Simulation summary

the reaction Ta(N(CH3)2)2* → Ta(CH3NCH2)(N(CH3)2)* + H* on Si-terminated TaSi2(10-12) by rev-vdW-DF2 (remark: this method puts whole depositions too far uphill) -> reaction energy for separately adsorbed reactants and products 0.04 eV
amorphous TiO2 with 4.1×10¹⁴ OH/cm², reaction [C4H9S]* + Ti(NMe2)4 → NMe2* + [C4H9S]Ti(NMe2)3 (Ti(NMe2)4 = tetrakis(dimethylamido)titanium) at a full inhibitor layer of butanethiol (bound by BuSH + OH* → C4H9S* + H2O; 2.7 per nm²), less one molecule per cell,, supercell area of 1.46 nm² by HSE06-D3(BJ)//r2SCAN+rVV10 (remark: not checked against measurements; one patch of a glass that a learned potential made) -> overall reaction energy, separated reactants to separated products 0.21 eV
breakdown of CCHCHCHCC already adsorbed on rhodium (211) into CCHCHCHC* and adsorbed C by RPBE//rev-vdW-DF2 (remark: not checked against measurements) -> reaction energy for separately adsorbed reactants and products -0.55 eV
*HN(CH3)2 → *N(CH3)2 + *H on t-MoSi2(112) (tetragonal phase, Si-terminated) by rev-vdW-DF2 (remark: not checked against measurements) -> reaction energy for separately adsorbed reactants and products -0.37 eV
the reaction Ta(N(CH3)2)(NH)* → Ta(NH)* + N(CH3)2* on N-terminated ε-TaN(10-11) by rev-vdW-DF2 (remark: this method puts whole depositions too far uphill) -> reaction energy for separately adsorbed reactants and products 0.17 eV
β-Si3N4(0001) with surface group densities of 6.0 nm⁻² (OH) and 6.0 nm⁻² (NH), reaction O-H* + Hf(MeCp)2Me(OMe) → O-Hf(MeCp)2(OMe)* + CH4 (Hf(MeCp)2Me(OMe) = methoxo(methyl)bis(methylcyclopentadienyl)hafnium), supercell area of 1.50 nm² by rev-vdW-DF2//r2SCAN+rVV10 (remark: not checked against measurements; the slab has a lower form) -> reaction energy before product desorption, relative to the separated reactants -2.34 eV, overall reaction energy, separated reactants to separated products -2.17 eV, ΔEr for non-interacting reactants going to non-interacting products, with the surface annealed -2.24 eV, gaseous product desorption energy 0.17 eV
cyclo[C(CH2CH3)CH2CH2CHCHCH]* → cyclo[C(CH2CH3)CH2CHCHCHCH]* + H* on Mo(321) by optB88-vdW//rev-vdW-DF2 (remark: not checked against measurements) -> reaction energy for separately adsorbed reactants and products -0.50 eV
the reaction CH3CHOH* → CH3CHO* + H* on Cu(111) by RPBE//rev-vdW-DF2 (remark: not checked against measurements) -> reaction energy for separately adsorbed reactants and products -0.57 eV
Ir(111) with 1.0 O/nm² on the terrace, etch step *IrO2 + *O → IrO3(g) (the Ir is an adatom, and takes O from the terrace), cell area 1.02 nm² by r2SCAN+rVV10 (remark: not checked against measurements) -> ΔE_rxn (to adsorbed products) 0.97 eV
bare Ru(0001), reaction MoO2Cl2 → MoOCl2* + O* at a full inhibitor layer of ethanol (bound by EtOH → C2H5O* + ½ H2; 5.7 per nm²), less one molecule per cell,, 1.57 nm² cell by optB88-vdW//r2SCAN+rVV10 (remark: not checked against measurements; its electronic state is in doubt; the inhibitors move aside, over an unknown barrier) -> reaction energy before product desorption, relative to the separated reactants -2.44 eV
the reaction SiF2(CH3)2* → SiF2CH3* + CH3* on W(110) by RPBE//rev-vdW-DF2 (remark: not checked against measurements) -> reaction energy for separately adsorbed reactants and products -0.64 eV
hydrogenated amorphous silicon nitride (a-SiN:H, 20 at.% H, Si44N62H26 supercell), reaction Si-N + NH3 → Si-NH2 + H-N of one molecule with one Si-N bond, attack on Si bonded to 4 N, cleaving one typical 1.72 Å bond to N that links 3 Si, at 123° and 147° to that bond by PBE0-D3(BJ) on r2SCAN+rVV10 geometries (remark: the same calculation in r2SCAN+rVV10 missed its lab check on reaction energies; the glass is a bond-switching model; other bonds change too; the attacked bond doesn't fully break) -> reaction energy ΔE referenced to the isolated molecule and the bare glass, negative if favorable 2.70 eV
OH-covered Cu2O(100) (5.6 bridging OH per nm²), a model for native Cu oxide, reaction O-H* + Ru(tmm)(CO)3 → O-Ru(CO)3(tmm·H)* (Ru(tmm)(CO)3 = tricarbonyl(trimethylenemethane)ruthenium) at a full inhibitor layer of acetylacetone (enol) (bound by Hacac + OH* → C5H7O2* + H2O; 2.8 per nm²), supercell area of 1.43 nm² by r2SCAN+rVV10 (remark: not checked against measurements) -> reaction energy before product desorption, relative to the separated reactants 1.78 eV
elementary step Al(CH3CH(CH2)CH3)2F* → Al(CH3CH(CH2)CH3)2* + F* over the Al–Ni-terminated (110) surface of NiAl by r2SCAN+rVV10//rev-vdW-DF2 (remark: this method puts whole depositions too far uphill) -> reaction energy for separately adsorbed reactants and products 0.71 eV
surface decomposition of CH3CCHC(CH3)O* to CH3CCHCCH3* + O* on the Al termination of θ-CuAl2(001) by optB88-vdW//rev-vdW-DF2 (remark: not checked against measurements) -> reaction energy for separately adsorbed reactants and products -1.40 eV
CH3CNCH2* dissociation to CH2CNCH2* + H* on the NiSi(111) surface exposing both Ni and Si by optB88-vdW//rev-vdW-DF2 (remark: not checked against measurements; the surface itself rearranges) -> reaction energy for separately adsorbed reactants and products -0.09 eV
cleavage of bromine from surface-bound SiBr3Cl, with SiBr2Cl and Br both staying adsorbed, on C54-TiSi2(111) terminated by silicon by optB88-vdW//rev-vdW-DF2 (remark: not checked against measurements) -> reaction energy for separately adsorbed reactants and products -0.92 eV
amorphous Al2O3 with 7.2×10¹⁴ OH/cm², reaction Ru(chd)(CO)3 → Ru(chd)(CO)2* + CO (Ru(chd)(CO)3 = tricarbonyl(1,3-cyclohexadiene)ruthenium), supercell area of 1.11 nm² by rev-vdW-DF2//r2SCAN+rVV10 (remark: not checked against measurements; one patch of a glass that a learned potential made; other bonds change too; the slab has a lower form) -> reaction energy before product desorption, relative to the separated reactants 0.24 eV, overall reaction energy, separated reactants to separated products 0.47 eV, gaseous product desorption energy 0.23 eV
Mo(OH)* → MoO* + H* on the Mo/N-terminated β-Mo2N(001) surface by RPBE//rev-vdW-DF2 (remark: this method puts whole depositions too far uphill) -> reaction energy for separately adsorbed reactants and products -0.16 eV
the reaction SiHCl3* → SiHCl2* + Cl* on Si-terminated NbSi2(10-12) by RPBE//rev-vdW-DF2 (remark: not checked against measurements) -> reaction energy for separately adsorbed reactants and products -0.65 eV
Si0.5Ge0.5(100)-(2×1) slab with every dimer atom bonded to a single H, etch step F2(g) → 2 F (together on the site's own Si), with the surface's Ge-Si and Si-H parted (the first reaction of F2 near the Si-Ge dimer bond of (*Ge)2(*GeH)SiH), initial Ge site coordination: 1 H at 1.54 Å + 3 Si at 2.40/2.41/2.44 Å, A_cell = 1.22 nm² by ωB97M-V//r2SCAN+rVV10 (remark: not checked against measurements; one random arrangement of the alloy; other bonds change too) -> reaction energy with the separated reactants as the zero of energy -7.42 eV
non-crystalline SiC hydrogenated to 42 at.% H (cell formula Si40C44H60), reaction Si-C + H2O → Si-OH + H-C of one molecule with one Si-C bond, Si–C 1.86 Å, one bond taken as typical, target Si linked to 1 H and 3 C, outgoing C linked to 4 Si at 95°/104°/109° to the bond by rev-vdW-DF2 on r2SCAN+rVV10 geometries (remark: the same calculation in r2SCAN+rVV10 missed its lab check on reaction energies; the glass is a bond-switching model) -> reaction energy ΔE referenced to the isolated molecule and the bare glass, negative if favorable 0.66 eV
AlH2I* dissociation to AlH2* + I* on the CoAl(110) surface exposing both Al and Co by rev-vdW-DF2 (remark: this method puts whole depositions too far uphill) -> reaction energy for separately adsorbed reactants and products -0.18 eV
otherwise hydrogen-terminated Ge(001) 2x1 surface, reaction SiH3* + H* → SiH2* + H2(g) (elimination from an adsorbed fragment; the group's H leaves with the other site's H) at the two atoms of one dimer (Ge-SiH3 and Ge-H), surface supercell of 2.56 nm² by rev-vdW-DF2//r2SCAN+rVV10 (remark: not checked against measurements; a structure isn't fully relaxed; the path's product lies well above the lowest) -> E_rxn to fully separated products 2.17 eV, ΔE_des of the gaseous product 0.05 eV